gaseous GaMe(iBu), name: isobutyl(methyl)gallium by binary-encounter-Bethe (BEB) theory on G0W0 levels//ωB97X-D3(BJ) (remark: not checked against measurements) → k_iz (Maxwellian, T_e = 2 eV) 8.9e-16 m³/s, k_iz (Maxwellian, T_e = 3 eV) 5.3e-15 m³/s, k_iz (Maxwellian, T_e = 5 eV) 2.9e-14 m³/s, k_iz (Maxwellian, T_e = 10 eV) 1.4e-13 m³/s
gaseous Mg(EtCp)(NH2), name: amido(ethylcyclopentadienyl)magnesium by binary-encounter-Bethe (BEB) theory on G0W0 levels//ωB97X-D3(BJ) (remark: not checked against measurements) → k_iz (Maxwellian, T_e = 2 eV) 1e-15 m³/s, k_iz (Maxwellian, T_e = 3 eV) 6.8e-15 m³/s, k_iz (Maxwellian, T_e = 5 eV) 3.8e-14 m³/s, k_iz (Maxwellian, T_e = 10 eV) 1.8e-13 m³/s
gaseous SiHMe(OEt)2, name: diethoxy(methyl)silane (DEMS) by binary-encounter-Bethe (BEB) theory on G0W0 levels//ωB97X-D3(BJ) (remark: not checked against measurements) → k_iz (Maxwellian, T_e = 2 eV) 3e-16 m³/s, k_iz (Maxwellian, T_e = 3 eV) 3.1e-15 m³/s, k_iz (Maxwellian, T_e = 5 eV) 2.3e-14 m³/s, k_iz (Maxwellian, T_e = 10 eV) 1.4e-13 m³/s
gaseous IrCp(NH3), name: ammine(cyclopentadienyl)iridium by binary-encounter-Bethe (BEB) theory on G0W0 levels//ωB97X-D3(BJ) (remark: not checked against measurements) → k_iz (Maxwellian, T_e = 2 eV) 4.3e-15 m³/s, k_iz (Maxwellian, T_e = 3 eV) 1.8e-14 m³/s, k_iz (Maxwellian, T_e = 5 eV) 7e-14 m³/s, k_iz (Maxwellian, T_e = 10 eV) 2.5e-13 m³/s
gaseous Hf(vinyl)Cl3, name: trichloro(vinyl)hafnium by binary-encounter-Bethe (BEB) theory on G0W0 levels//ωB97X-D3(BJ) (remark: not checked against measurements) → k_iz (Maxwellian, T_e = 2 eV) 3.6e-16 m³/s, k_iz (Maxwellian, T_e = 3 eV) 3.5e-15 m³/s, k_iz (Maxwellian, T_e = 5 eV) 2.6e-14 m³/s, k_iz (Maxwellian, T_e = 10 eV) 1.4e-13 m³/s
gaseous Mn(EtCp)2, name: bis(ethylcyclopentadienyl)manganese by binary-encounter-Bethe (BEB) theory on Hartree-Fock orbitals with an ωB97M-V threshold (remark: not checked against measurements; its ionization threshold is unsure; a ground state's spin is unsure) → k_iz (Maxwellian, T_e = 2 eV) 1.6e-15 m³/s, k_iz (Maxwellian, T_e = 3 eV) 9.4e-15 m³/s
gaseous IrCp(C2H4), name: (cyclopentadienyl)(ethylene)iridium by binary-encounter-Bethe (BEB) theory on G0W0 levels//ωB97X-D3(BJ) (remark: not checked against measurements) → k_iz (Maxwellian, T_e = 2 eV) 2e-15 m³/s, k_iz (Maxwellian, T_e = 3 eV) 1.1e-14 m³/s, k_iz (Maxwellian, T_e = 5 eV) 5.2e-14 m³/s, k_iz (Maxwellian, T_e = 10 eV) 2.2e-13 m³/s
gaseous SnH3(SMe), name: trihydrido(methanethiolato)tin by binary-encounter-Bethe (BEB) theory on G0W0 levels//ωB97X-D3(BJ) (remark: not checked against measurements) → k_iz (Maxwellian, T_e = 2 eV) 5e-16 m³/s, k_iz (Maxwellian, T_e = 3 eV) 3.7e-15 m³/s, k_iz (Maxwellian, T_e = 5 eV) 2.2e-14 m³/s, k_iz (Maxwellian, T_e = 10 eV) 1e-13 m³/s
gaseous GeF(NH2)3, name: triaminofluorogermane by binary-encounter-Bethe (BEB) theory on G0W0 levels//ωB97X-D3(BJ) (remark: not checked against measurements) → k_iz (Maxwellian, T_e = 2 eV) 2.3e-16 m³/s, k_iz (Maxwellian, T_e = 3 eV) 2e-15 m³/s, k_iz (Maxwellian, T_e = 5 eV) 1.4e-14 m³/s, k_iz (Maxwellian, T_e = 10 eV) 7.7e-14 m³/s
gaseous RuF2(NH2), name: amidodifluororuthenium by binary-encounter-Bethe (BEB) theory on G0W0 levels//ωB97X-D3(BJ) (remark: not checked against measurements; a ground state's spin is unsure) → k_iz (Maxwellian, T_e = 2 eV) 2.5e-16 m³/s, k_iz (Maxwellian, T_e = 3 eV) 2e-15 m³/s, k_iz (Maxwellian, T_e = 5 eV) 1.3e-14 m³/s, k_iz (Maxwellian, T_e = 10 eV) 6.8e-14 m³/s
gaseous W(CF3)F5, name: pentafluoro(trifluoromethyl)tungsten by binary-encounter-Bethe (BEB) theory on G0W0 levels//ωB97X-D3(BJ) (remark: not checked against measurements) → k_iz (Maxwellian, T_e = 2 eV) 3.4e-17 m³/s, k_iz (Maxwellian, T_e = 3 eV) 5.7e-16 m³/s, k_iz (Maxwellian, T_e = 5 eV) 6.8e-15 m³/s, k_iz (Maxwellian, T_e = 10 eV) 5.7e-14 m³/s
gaseous SiH3Me, name: methylsilane by binary-encounter-Bethe (BEB) theory on G0W0 levels//ωB97X-D3(BJ) (remark: not checked against measurements) → k_iz (Maxwellian, T_e = 2 eV) 1.2e-16 m³/s, k_iz (Maxwellian, T_e = 3 eV) 1.3e-15 m³/s, k_iz (Maxwellian, T_e = 5 eV) 9.8e-15 m³/s, k_iz (Maxwellian, T_e = 10 eV) 5.5e-14 m³/s
gaseous TaF5(PMe3), name: pentafluoro(trimethylphosphine)tantalum by binary-encounter-Bethe (BEB) theory on G0W0 levels//ωB97X-D3(BJ) (remark: not checked against measurements) → k_iz (Maxwellian, T_e = 2 eV) 1.7e-16 m³/s, k_iz (Maxwellian, T_e = 3 eV) 2e-15 m³/s, k_iz (Maxwellian, T_e = 5 eV) 1.8e-14 m³/s, k_iz (Maxwellian, T_e = 10 eV) 1.2e-13 m³/s
gaseous ZnMe(NSi2H6), name: (disilylamido)(methyl)zinc by binary-encounter-Bethe (BEB) theory on G0W0 levels//ωB97X-D3(BJ) (remark: not checked against measurements) → k_iz (Maxwellian, T_e = 2 eV) 3.8e-16 m³/s, k_iz (Maxwellian, T_e = 3 eV) 3.3e-15 m³/s, k_iz (Maxwellian, T_e = 5 eV) 2.2e-14 m³/s, k_iz (Maxwellian, T_e = 10 eV) 1.2e-13 m³/s
gaseous InMeF(dmp), name: (3-dimethylaminopropyl)fluoro(methyl)indium by binary-encounter-Bethe (BEB) theory on G0W0 levels//ωB97X-D3(BJ) (remark: not checked against measurements) → k_iz (Maxwellian, T_e = 2 eV) 5.4e-16 m³/s, k_iz (Maxwellian, T_e = 3 eV) 4.5e-15 m³/s, k_iz (Maxwellian, T_e = 5 eV) 3e-14 m³/s, k_iz (Maxwellian, T_e = 10 eV) 1.6e-13 m³/s
gaseous ZnMe2(NMe3), name: dimethyl(trimethylamine)zinc by binary-encounter-Bethe (BEB) theory on G0W0 levels//ωB97X-D3(BJ) (remark: not checked against measurements) → k_iz (Maxwellian, T_e = 2 eV) 5.8e-16 m³/s, k_iz (Maxwellian, T_e = 3 eV) 4.3e-15 m³/s, k_iz (Maxwellian, T_e = 5 eV) 2.7e-14 m³/s, k_iz (Maxwellian, T_e = 10 eV) 1.4e-13 m³/s
gaseous SnMe3(CH2SiMe3), name: trimethyl(trimethylsilylmethyl)tin by binary-encounter-Bethe (BEB) theory on G0W0 levels//ωB97X-D3(BJ) (remark: not checked against measurements) → k_iz (Maxwellian, T_e = 2 eV) 7.9e-16 m³/s, k_iz (Maxwellian, T_e = 3 eV) 6.6e-15 m³/s, k_iz (Maxwellian, T_e = 5 eV) 4.3e-14 m³/s, k_iz (Maxwellian, T_e = 10 eV) 2.2e-13 m³/s
gaseous Si(O)H, name: hydridooxosilicon by binary-encounter-Bethe (BEB) theory on G0W0 levels//ωB97X-D3(BJ) (remark: not checked against measurements) → k_iz (Maxwellian, T_e = 2 eV) 1.3e-16 m³/s, k_iz (Maxwellian, T_e = 3 eV) 1.1e-15 m³/s, k_iz (Maxwellian, T_e = 5 eV) 7.3e-15 m³/s, k_iz (Maxwellian, T_e = 10 eV) 3.8e-14 m³/s
gaseous ReOF5, name: pentafluorooxorhenium by binary-encounter-Bethe (BEB) theory on G0W0 levels//ωB97X-D3(BJ) (remark: not checked against measurements) → k_iz (Maxwellian, T_e = 2 eV) 2.4e-17 m³/s, k_iz (Maxwellian, T_e = 3 eV) 4.4e-16 m³/s, k_iz (Maxwellian, T_e = 5 eV) 5.4e-15 m³/s, k_iz (Maxwellian, T_e = 10 eV) 4.5e-14 m³/s
gaseous CF3O, name: trifluoromethoxy radical by binary-encounter-Bethe (BEB) theory on G0W0 levels//ωB97X-D3(BJ) (remark: not checked against measurements) → k_iz (Maxwellian, T_e = 2 eV) 1e-17 m³/s, k_iz (Maxwellian, T_e = 3 eV) 1.9e-16 m³/s, k_iz (Maxwellian, T_e = 5 eV) 2.5e-15 m³/s, k_iz (Maxwellian, T_e = 10 eV) 2.3e-14 m³/s
gaseous Rh(thd)(CO), name: carbonyl(2,2,6,6-tetramethyl-3,5-heptanedionato)rhodium by binary-encounter-Bethe (BEB) theory on G0W0 levels//ωB97X-D3(BJ) (remark: not checked against measurements) → k_iz (Maxwellian, T_e = 2 eV) 1.6e-15 m³/s, k_iz (Maxwellian, T_e = 3 eV) 1e-14 m³/s, k_iz (Maxwellian, T_e = 5 eV) 6.1e-14 m³/s, k_iz (Maxwellian, T_e = 10 eV) 3e-13 m³/s